Within r²SCAN+rVV10, the reaction Ru(tmm)(CO)3 → Ru(tmm)(CO)2* + CO (Ru(tmm)(CO)3 = tricarbonyl(trimethylenemethane)ruthenium) at a full inhibitor layer of butylphosphonic acid (bound by BuPO3H2 + OH* → PC4H10O3* + H2O; 4.5 per nm²), less one molecule per cell, on hydroxylated monoclinic ZrO2(-111) with 4.5 bridging OH nm⁻² (1.33 nm² surface unit cell) (remark: not checked against measurements; a surface atom is drawn up, over an unknown barrier; from a constrained structure, not a true saddle; the reference layer relaxed to a lower form) is found to have an apparent activation energy relative to the separated reactants of 5.69 eV, an activation barrier from the adsorbed state of 6.28 eV and a TS energy on the inhibited surface relative to that on the uninhibited surface, each at its best site of 4.99 eV.

Within transition-state theory on r²SCAN+rVV10, the reaction SiH2Cl2(g) → SiHCl2* + H* (dissociative adsorption) at the two atoms of one dimer (bare Si and bare Si) on clean Si(001)-2x1, one subsurface Sb just under the site (surface cell area 2.36 nm²) (remark: this method missed its lab check on barriers) is found to have a decadic logarithm of the rate per available site in 1/s, from the gas phase over the barrier, at 1 Torr and 400 °C of 1.9, a decadic logarithm of the rate per available site in 1/s, from the gas phase over the barrier, at 1 Torr and 600 °C of 1.8, a decadic logarithm of the rate per available site in 1/s, from the gas phase over the barrier, at 1 Torr and 800 °C of 1.7, a decadic logarithm of the rate per available site in 1/s, from the gas phase over the barrier, at 1 Torr and 1000 °C of 1.7, a common logarithm of the rate constant in s⁻¹ for the adsorbed reactant to cross the barrier at 400 °C of 10.4 and a common logarithm of the rate constant in s⁻¹ for the adsorbed reactant to cross the barrier at 600 °C of 10.8.

P21/c monoclinic HfO2 with 6.25% Gd and 3.12% Ce cation-site substitution and 1.56% compensating O-site vacancies (zero stress, one Hf29Gd2CeO63 special quasirandom structure (SQS)) was studied in r²SCAN+rVV10 (remark: not checked against measurements), where its relative energy with respect to the ferroelectric Pca2_1 phase equals -21.0 meV per formula unit.

Reacted HCl (split into Cl (on Al) and H (on F)) on AlN(0001) surface with three F atoms per four surface Al atoms (θ = 1.00 nm⁻²) was studied in r²SCAN on r²SCAN+rVV10 geometries (remark: the slab has an unscreened polarization field; other products may be lower), where its adsorbate-induced VL shift vs. the surface before adsorption equals 0.71 eV.

Within r²SCAN+rVV10, adsorption structure of W(CO)6 on dehydrated a-SiO2 bearing 1.4 free OH nm⁻² and strained, surface-exposed silicon atoms (molecularly adsorbed at 0.69 per nm²) (remark: one small patch, and a learned potential made the glass; the surface is metastable, as it has a lower form) is found to have a Bader charge on the adsorbate (net, positive for electron loss) of -0.01 e and an adsorption-induced vacuum level shift of 0.07 eV.

A Ga atom (neighbours O at 1.82, 1.86, 1.90 and 1.99 Å; nearest metal Ga at 2.93 Å; 1.94 Å from the defect) at an O vacancy (charge +1; the missing O was bonded to 3 Ga; nearest metals Ga at 1.8 Å, Ga at 1.9 Å, Ga at 2.9 Å, Zn at 3.7 Å and Ga at 3.7 Å) in amorphous gallium zinc oxide with an atomic Ga:Zn ratio of 5:1 was studied in LAK on r²SCAN geometries (remark: a learned potential made the glass; this form is never the stable one in HSE06), where its s-like net spin within the atom's PAW radius equals 0.009 electrons, its p-orbital spin population in the atom's PAW sphere equals 0.010 electrons and its atomic d spin population ρd within the PAW radius equals 0.008 electrons.

solid Hf(C6H7N2)2(NMe2)2 (C6H7N2 has SMILES CN=c1cccc[n-]1) (molecular crystal, space group Fdd2, 2 formula units per primitive cell, hypothetical packing copied from the Ti analogue) was studied in r²SCAN-D4//rev-vdW-DF2 (remark: the same calculation in rev-vdW-DF2 missed its lab check on differences between like compounds), where its electronic sublimation energy (no vibrational corrections) equals 119.2 kJ/mol, its ΔH_subl at 298 K (est., static energy less 2RT) equals 114.3 kJ/mol and its dispersion component (D4) of the static energy of sublimation equals 81.4 kJ/mol.

Within r2SCAN, an In atom (bonded to 5 O; to 4 O without the defect; 3.01 Å from the defect) at interstitial H (charge -1; as a hydroxyl; nearest metals Zn at 2.3 Å, Zn at 2.4 Å, Ga at 3.0 Å, In at 3.0 Å and Zn at 3.0 Å) in amorphous InGaZnO4 of low density (5.53 g/cm³) (remark: not checked against measurements; a learned potential made the glass; metals trap two of the electrons, and in HSE06 such forms are almost never as stable as charge +1; includes a lasting rearrangement of the glass; without the cell's charged background, about 0.2 eV higher per unit of positive charge; with the core hole its sign may differ) is found to have an initial-state In 1s core-level binding energy shift relative to the In average in the defect-free film of 0.05 eV and an initial-state ΔBE(In 1s) vs. the same atom without the defect of -0.30 eV.

N in an interstitial position at the (113) twin GB of C54 TiSi2 (0.72 nm² of boundary area per solute atom, cell axes in order of increasing length a, b, c) was studied in r2SCAN (remark: not checked against measurements; the fracture surfaces are metastable), where its Rice-Wang embrittlement energy per solute atom, signed negative for embrittlers and positive for cohesion enhancers, solute not redistributed after cleavage equals 0.79 eV, its change in work of separation per unit area (solute left in its as-cleaved position) equals 0.18 J/m2 and its free-surface segregation energy from an interstitial site in bulk TiSi2 (negative if bound), solute left where the cleavage finds it equals -1.05 eV.

Within LAK, hexagonal Laves phase ReBe2 (remark: not checked against measurements) is found to have a total Fermi surface area, summed over both spins of 32.2 Å⁻², an average Fermi velocity of 6.70 ×10⁵ m/s and an electronic density of states at the Fermi energy, N(EF) of 0.318 states/(eV atom).

the gas-phase dissociative ionization e⁻ + SiH2(NHtBu) → SiH2⁺ + NHtBu + 2 e⁻ was studied in B2GP-PLYP-D3(BJ)//ωB97X-D3(BJ) (remark: not checked against measurements), where its thermochemical onset at 0 K equals 12.20 eV.

a Si dangling bond (backed by three C) near the interface of Al2O3 on 4H-SiC(0001) (0.9 Å into the 4H-SiC from interface 1, the Si face, (0001), of 4H-SiC against Al2O3) was studied in HSE06 (remark: one site in one model), where its integrated spin density in charge state 0 equals 1 μB, its shortest interatomic distance from the Si atom to a bonded neighbour, C, charge state 0 equals 1.872 Å, its IAO charge of the Si atom, charge state 0 equals 0.79 e and its largest atomic Hirshfeld spin population, on Si, charge state 0 equals 0.57 μB.

Within harmonic transition-state theory on RPBE//rev-vdW-DF2, breakdown of Al(CH3)3 already adsorbed on molybdenum (321) into Al(CH3)2* and CH3* (remark: no saddle was found on the path) is found to have a log10(k1/s⁻¹), forward step, T = 200 °C of 11.7, a log10(k1/s⁻¹), forward step, T = 300 °C of 12.0, a log10(k1/s⁻¹), forward step, T = 400 °C of 12.1, a lg(k_rev/s⁻¹) at 300 °C, site-normalised, unit coverages of 4.0 and a log10 of the reaction probability per incident gas molecule at 300 °C of 0.0.

A Zn atom (bonded to 4 O; 3.65 Å from the defect) at an O vacancy (charge +2; the missing O was bonded to 2 In, 1 Ga and 1 Zn; nearest metals In at 2.0 Å, Zn at 2.3 Å, Ga at 2.3 Å, In at 2.7 Å and In at 3.4 Å) in amorphous In-Ga-Zn oxide (In:Ga:Zn = 4:2:3) was studied in r2SCAN (remark: not checked against measurements; a learned potential made the glass; the structure isn't a minimum in HSE06; without the cell's charged background, about 0.2 eV higher per unit of positive charge; with the core hole its sign may differ), where its initial-state Zn 1s core-level binding energy shift relative to the Zn average in the defect-free film equals 0.15 eV and its initial-state ΔBE(Zn 1s) vs. the same atom without the defect equals 0.02 eV.

Within r²SCAN molecular dynamics, a recoiling O atom in Al2O3 (corundum structure, bonded to 4 Al, 190-atom cell at 0 K, kicked about 3° off the line of one of its bonds, away from that neighbour, 45° from pointing at a bonded neighbour, 60° from the c axis, on a line that passes 1.0 Å from the O atom 4.5 Å ahead, one trajectory after a recoil of 35.7 eV) is found to have a distance between the recoiling atom and its original site 314.44 fs into the recoil of 4.93 Å.

2H-WSe2 (P63/mmc) with 12.5% of the W atoms replaced by Nb (2.0×10²¹ cm⁻³) (layered bulk, neutral dopants in a periodic supercell, undoped r2SCAN+rVV10 lattice parameters, without SOC) was studied in r²SCAN on r²SCAN+rVV10 geometries (remark: not checked against measurements), where its rigid-band EV − EF of the undoped host at the same hole density equals 0.456 eV and its Fermi-level density of states N(EF) for the same number of holes in rigid host bands equals 1.2e+22 per eV per cm³.

Within r2SCAN, an isolated 1.82 nm thick (110) slab of NiAl (Pm-3m, No. 221) (slab of 9 atomic layers, ordered F adlayer (8.6 atoms/nm²) on the top surface, 300 K, transport along [1-10]) (remark: not checked against measurements) is found to have a ballistic conductance per unit width at E − EF = -0.2 eV of 20.4 G₀/nm, a ballistic conductance per unit width at E − EF = -0.1 eV of 19.7 G₀/nm, a ballistic conductance per unit width at E − EF = +0.1 eV of 19.1 G₀/nm and a ballistic conductance per unit width at E − EF = +0.2 eV of 18.3 G₀/nm.

The etch step (*Si)SiH2(OH) + HF(g) → *SiH + SiH2F(OH)(g) (HF breaking the last Si-Si back bond) on Si(111) with one H bonded to every outermost Si atom (surface unit cell of 1.15 nm²) was studied in r²SCAN+rVV10, where its Si-F separation at the saddle point (bond formed in the reaction) equals 1.93 Å, its Si-H separation at the saddle point (bond formed in the reaction) equals 1.82 Å, its r(F-H) at the TS, bond broken equals 1.17 Å, its Si-Si interatomic distance at the saddle point, a bond the reaction breaks equals 2.58 Å and its lower bound on the imaginary frequency of the transition state equals 962 cm⁻¹.

Within r2SCAN, an O atom (bonded to 3 In and 1 Ga; 2.84 Å from the defect) at interstitial H (charge -1; as a hydroxyl; nearest metals Zn at 2.3 Å, Zn at 2.5 Å, In at 2.5 Å, In at 2.8 Å and Ga at 3.0 Å) in amorphous In-Ga-Zn oxide (In:Ga:Zn = 3:1:1) (remark: not checked against measurements; a learned potential made the glass; metals trap two of the electrons, and in HSE06 such forms are almost never as stable as charge +1; includes a lasting rearrangement of the glass; without the cell's charged background, about 0.2 eV higher per unit of positive charge; with the core hole its sign may differ) is found to have an initial-state O 1s core-level binding energy shift relative to the O average in the defect-free film of 0.95 eV and an initial-state ΔBE(O 1s) vs. the same atom without the defect of 0.09 eV.

BCl3 adsorbed on unpassivated, adsorbate-free p(2x2) Si0.5Ge0.5(100) with buckled surface dimers (1.22 nm² surface unit cell) was studied in rev-vdW-DF2//r²SCAN+rVV10 (remark: not checked against measurements; one random arrangement of the alloy), where its adsorption energy for molecular (undissociated) adsorption, negative if favourable equals -0.39 eV.

Within r²SCAN+rVV10, aniline adsorbed on bare MgO(100) (molecularly adsorbed at 0.71 per nm²) is found to have an E_ads (negative for stable adsorption) of -0.95 eV.

Within LAK on r²SCAN geometries, an O atom (bonded to 4 Ga; to 3 Ga without the defect; 2.58 Å from the defect) at interstitial H (charge -1; as H on metal; nearest metals Ga at 1.6 Å, Ga at 2.5 Å, Ga at 2.6 Å, Ga at 2.8 Å and Ga at 3.7 Å) in amorphous Ga2O3 (remark: such values missed their lab check; a learned potential made the glass; usually not the lowest form at this charge; includes a lasting rearrangement of the glass) is found to have a ¹⁷O NMR quadrupolar coupling parameter C_Q of 2.32 MHz.

the unimolecular decomposition of the isolated Ni(NH2)2 cation to Ni(NH2) + NH2⁺ was studied in ωB97M-V//ωB97X-D3(BJ) (remark: not checked against measurements; a ground state's spin is unsure; spin-contaminated), where its dissociation energy at 0 K equals 6.05 eV.

an isolated pair of neutral Zn and Mo atoms (lowest electronic state found) was studied in scalar-relativistic r²SCAN, where its HOMO eigenvalue at an interatomic distance of 0.7 Å equals -3.73 eV, its HOMO eigenvalue at an interatomic distance of 0.8 Å equals -3.77 eV, its HOMO eigenvalue at an interatomic distance of 0.9 Å equals -3.80 eV, its HOMO eigenvalue at an interatomic distance of 1 Å equals -3.86 eV, its HOMO eigenvalue at an interatomic distance of 1.1 Å equals -3.94 eV and its HOMO eigenvalue at an interatomic distance of 1.2 Å equals -4.25 eV.